* Mg2CdZnO4 in R3m: r²SCAN lowest ω_opt(Γ) (< 0 if imaginary) 99.23 1/cm, direction-averaged lattice contribution to the thermal conductivity at 300 K 6.134 W/m-K, κ_L (⊥ c, 300 K) 7.338 W/m-K, isotopically pure lattice thermal conductivity κ_pure at 300 K, averaged over x, y and z 6.252 W/m-K
* BaLi2SiTe3Se in Cm: r²SCAN bulk modulus B_0 29 GPa
* ScAgSe2 in P-42_1m: DFT-LDA direction-averaged hole mass m_h (harmonic mean) 0.398 mₑ
* RbNa2Bi in Fm-3m: HSE calculated band gap 0.4 eV
* Rb2SeCl4Br2 in I4/mmm: r²SCAN formation energy per atom -1.3 eV/atom
* In2SnS in R-3m: r2SCAN+SOC calculated band gap 0.0 eV
* Zr4Pt4PbGeSn2 in Cm: r2SCAN+rVV10 calculated band gap 1.1 eV
* CrNiSe2 in P-31m: GGA-PBEsol (remark: not the ground state) average volume per atom 16 Å^3/atom
* Ca2HgF6 in Immm, +1.2% (001) biaxial strain: r²SCAN static k value 9
* vanadium digermanide (VGe2) in Fddd: GGA-PBEsol (remark: without LO-TO splitting) highest Γ-point phonon frequency 299 1/cm
* Rb2CrF5 in P4/mmm, +3% (001) biaxial strain: HSE03 highest Gamma-point phonon wavenumber of the calculated cell 612.5 1/cm, largest local spin magnetic moment μ_spin 2.566 Bohr magnetons, strain energy 4.507 meV/atom, avg. in-plane stress (+ = tension) 1.185 GPa
* BaCaIr2Ge6 in Amm2: r2SCAN+SOC near-Fermi-level density of states (DOS, window half-width ≈ 0.2 eV) 0.364 states/eV per atom
* TiNbMo2O6 in R3: CHGNet 0.3.0 (machine-learned potential) (remark: doubtful: it relaxed to a cell whose proportions differ from the given one's by over 8%) arithmetic mean of the Voigt and Reuss shear moduli 33.03 GPa, modulus of elasticity (Hill average) 92.15 GPa, elastic stiffness coefficient c11 179.4 GPa, elastic stiffness coefficient c12 127.3 GPa, elastic stiffness coefficient c13 128.8 GPa, elastic stiffness coefficient c33 185.8 GPa
* Mo2AlC MAX phase in P63/mmc: HSE average volume per atom 13 Å^3/atom
* LiCaAs in P4/nmm: MS-B86bl calculated lowest direct band-gap energy E_dir 1.451 eV
* Sr2Ga3Ge in Pmm2: GGA-PBEsol polycrystalline longitudinal elastic wave velocity v_l 4.488 km s⁻¹, aggregate shear-wave velocity V_S 2.804 km s⁻¹, Debye temperature from elastic wave velocities 316.6 K
* SrLiBi in P-6m2: RPA@r2SCAN formation energy per atom -0.9 eV/atom
* nickel monoboride (NiB) in I4_1/amd: r2SCAN-L near-Fermi-level density of states (DOS, window half-width ≈ 0.2 eV) 0.591 states/eV per atom
* In3N2P in P3m1, +2% uniaxial strain along [11-20]: r²SCAN mean transverse strain ε_trans -0.617 %
* Ca4N2HI in R-3m: GGA-PBEsol (remark: without LO-TO splitting) highest Γ-point phonon frequency 775 1/cm
* In3PAs2 in Imm2: PET-MAD-S 1.6 (machine-learned potential) bulk modulus B_0 59 GPa
* MnCo2Pd in P4mm, at 3 GPa: r²SCAN average volume per atom 13 Å^3/atom
* CaTlSCl in R3m: RPA@r2SCAN formation energy per atom -1.8 eV/atom
* Na3Li3TePo2 in Imm2, +2.25% uniaxial strain along [001], other dimensions held: GGA-PBEsol calculated band gap 1.7 eV
* LaZrAg2Sb2 in P-3m1: SevenNet-0 (machine-learned potential) lowest ω_opt(Γ) (< 0 if imaginary) 62.27 1/cm
* NbRhGe in F-43m: DFT-LDA formation energy per atom -0.6 eV/atom
* Ti2TaC3 in Immm: PET-OMat-S (machine-learned potential) average volume per atom 11 Å^3/atom
* YCuGe in P6_3mc: GGA-PBEsol lowest ω_opt(Γ) (< 0 if imaginary) 89.05 1/cm
* KAgPtF6 in P312: rev-vdW-DF2 calculated lowest direct band-gap energy E_dir 2.126 eV
* LaHgHfBi3 in P21/m: GGA-PBEsol average volume per atom 28 Å^3/atom
* Cs2Ag2ThS4 in C2/m: PET-OMat-S (machine-learned potential) arithmetic mean of the Voigt and Reuss shear moduli 15.14 GPa, modulus of elasticity (Hill average) 39.32 GPa, VRH Poisson's ratio 0.299, polycrystalline longitudinal elastic wave velocity v_l 3.121 km s⁻¹, aggregate shear-wave velocity V_S 1.672 km s⁻¹, Debye temperature from elastic wave velocities 181.6 K
* La2PtPdP2 in P-6m2, +2% (0001) biaxial strain: WC near-Fermi-level density of states (DOS, window half-width ≈ 0.2 eV) 0.287 states/eV per atom